Computed values

DFT-PBEsol gives perovskite cesium calcium hydride in Pm-3m a harmonic mean of the directional hole effective masses of 0.785 m_0. r2SCAN+D3(BJ) gives C8H6N2O2S4 in P-1 a harmonic mean of the directional hole effective masses of 0.813 m_0.